DFT results

Crystal & System & Method & Remark & Result \\
\hline
amorphous In-Zn oxide (In:Zn = 1:2) & Zn atom (bonded to 5 O; to 4 O without the defect; 2.72 Å from the defect) at interstitial H (charge -1; as a hydroxyl; nearest metals Zn at 2.4 Å, In at 2.5 Å, Zn at 2.6 Å, In at 2.7 Å and Zn at 2.7 Å) & LAK on r2SCAN geometries & such values missed their lab check; a learned potential made the glass; it may ionize in a larger cell; metals trap two of the electrons, and in HSE06 such forms are almost never as stable as charge +1 & nuclear quadrupole coupling constant C_Q of ⁶⁷Zn 25.9 MHz \\
amorphous In-Zn oxide (In:Zn = 1:5) & Zn atom (bonded to 4 O; 2.70 Å from the defect) at interstitial H (charge -1; as a hydroxyl; nearest metals Zn at 2.4 Å, Zn at 2.4 Å, Zn at 2.7 Å, Zn at 2.7 Å and Zn at 3.0 Å) & r2SCAN & such values missed their lab check; a learned potential made the glass; it may ionize in a larger cell; metals trap two of the electrons, and in HSE06 such forms are almost never as stable as charge +1; includes a lasting rearrangement of the glass & nuclear quadrupole coupling constant C_Q of ⁶⁷Zn 25.4 MHz; electric field gradient asymmetry parameter 0.67 \\
a-InGaZnO (In:Ga:Zn = 1:3:6) & Zn atom (neighbours O at 1.88, 1.90, 1.92 and 2.21 Å; nearest metal Zn at 2.94 Å; 2.33 Å from the defect) at interstitial H (charge +1; as a hydroxyl; nearest metals Zn at 2.3 Å, Ga at 2.5 Å, Ga at 2.6 Å, Zn at 2.7 Å and Ga at 3.1 Å) & r2SCAN & such values missed their lab check; a learned potential made the glass & nuclear quadrupole coupling constant C_Q of ⁶⁷Zn 37.7 MHz; electric field gradient asymmetry parameter 0.25 \\
a-InGaZnO (In:Ga:Zn = 1:1:2) & Zn atom (bonded to 4 O at 1.91 to 2.27 Å), melt-quench model no. 7, without defects & r2SCAN with semicore states & such values missed their lab check; a learned potential made the glass & nuclear quadrupole coupling constant C_Q of ⁶⁷Zn -29.3 MHz \\
a-InGaZnO (In:Ga:Zn = 5:1:6) & Zn atom (bonded to 4 O; 2.00 Å from the defect) at an O vacancy (charge +2; the missing O was bonded to 4 Zn; nearest metals Zn at 2.0 Å, Zn at 2.1 Å, Zn at 2.1 Å, Zn at 2.3 Å and Ga at 3.3 Å) & r2SCAN & such values missed their lab check; a learned potential made the glass & nuclear quadrupole coupling constant C_Q of ⁶⁷Zn 34.4 MHz; electric field gradient asymmetry parameter 0.21 \\
amorphous Ga-Zn-O with Ga:Zn = 1:1 & Zn atom (bonded to 4 O; to 3 O without the defect; 2.82 Å from the defect) at interstitial H (charge -1; as a hydroxyl; nearest metals Zn at 2.2 Å, Zn at 2.3 Å, Zn at 2.4 Å, Zn at 2.5 Å and Zn at 2.8 Å) & r2SCAN & such values missed their lab check; a learned potential made the glass; metals trap two of the electrons; includes a lasting rearrangement of the glass & nuclear quadrupole coupling constant C_Q of ⁶⁷Zn -18.1 MHz; electric field gradient asymmetry parameter 0.66 \\
amorphous In-Zn oxide (In:Zn = 1:3) & Zn atom (bonded to 4 O; 3.72 Å from the defect) at an O vacancy with one H 3.7 Å away (charge -1; as H on metal; the missing O was bonded to 4 Zn; the metals nearest to the vacant site are Zn at 1.3 Å, Zn at 1.7 Å, Zn at 1.7 Å, Zn at 2.8 Å and In at 3.3 Å) & r2SCAN & such values missed their lab check; a learned potential made the glass; it may ionize in a larger cell; metals trap two of the electrons, and in HSE06 such forms are almost never as stable as charge +1; includes a lasting rearrangement of the glass & nuclear quadrupole coupling constant C_Q of ⁶⁷Zn -17.5 MHz; electric field gradient asymmetry parameter 0.66 \\
amorphous Ga-Zn-O with Ga:Zn = 1:2 & Zn atom (neighbours O at 1.89, 1.89, 2.13 and 2.14 Å; nearest metal Zn at 2.73 Å; 3.43 Å from the defect) at an O vacancy (charge +2; the missing O was bonded to 3 Zn; nearest metals Zn at 1.8 Å, Zn at 1.9 Å, Ga at 3.0 Å, Ga at 3.1 Å and Ga at 3.2 Å) & HSE06 on r2SCAN geometries & such values missed their lab check; a learned potential made the glass; includes a lasting rearrangement of the glass & nuclear quadrupole coupling constant C_Q of ⁶⁷Zn -34.6 MHz; electric field gradient asymmetry parameter 0.61 \\
a-InGaZnO (In:Ga:Zn = 1:3:2) & Zn atom (bonded to 4 O at 1.94 to 2.04 Å), melt-quench model no. 8, without defects & r2SCAN with semicore states & such values missed their lab check; a learned potential made the glass & nuclear quadrupole coupling constant C_Q of ⁶⁷Zn 15.0 MHz \\
amorphous Ga-Zn-O with Ga:Zn = 2:1 & Zn atom (bonded to 4 O; 2.90 Å from the defect) at interstitial H (charge -1; as a hydroxyl; nearest metals Ga at 2.3 Å, Zn at 2.4 Å, Ga at 2.5 Å, Ga at 2.5 Å and Zn at 2.7 Å) & HSE06 on r2SCAN geometries & such values missed their lab check; a learned potential made the glass; metals trap two of the electrons; includes a lasting rearrangement of the glass & nuclear quadrupole coupling constant C_Q of ⁶⁷Zn -31.5 MHz \\
amorphous Ga-Zn-O with Ga:Zn = 1:5 & Zn atom (bonded to 4 O; 2.53 Å from the defect) at an O vacancy (charge +2; the missing O was bonded to 4 Zn; nearest metals Zn at 2.1 Å, Zn at 2.4 Å, Zn at 2.5 Å, Zn at 2.5 Å and Zn at 3.0 Å) & r2SCAN & such values missed their lab check; a learned potential made the glass & nuclear quadrupole coupling constant C_Q of ⁶⁷Zn -29.7 MHz; electric field gradient asymmetry parameter 0.44 \\
a-InGaZnO (In:Ga:Zn = 2:1:3) & Zn atom (bonded to 5 O; to 4 O without the defect; 2.19 Å from the defect) at an O vacancy (charge +2; the missing O was bonded to 2 Ga and 1 Zn; nearest metals Ga at 1.4 Å, Zn at 2.2 Å, Ga at 2.5 Å, Zn at 2.7 Å and Zn at 2.8 Å) & r2SCAN & such values missed their lab check; a learned potential made the glass; includes a lasting rearrangement of the glass & nuclear quadrupole coupling constant C_Q of ⁶⁷Zn 10.9 MHz; electric field gradient asymmetry parameter 0.18 \\